cubic Na₃PS₄ (sodium thiophosphate) in No. 217; r2SCAN+rVV10, averaged at 300 K; average effective mass of holes 1.29 mₑ
tetragonal Mn₂NaSbSe in No. 107; r2SCAN+rVV10, averaged at 300 K; average effective mass of holes 0.41 mₑ
Rb2PdI2Br4 in I4/mmm; r2SCAN+rVV10, averaged at 300 K; average effective mass of holes 1.078 mₑ
cubic TlCs₂SbI₆ in No. 225; r2SCAN+rVV10, averaged at 300 K; average effective mass of holes 0.09 mₑ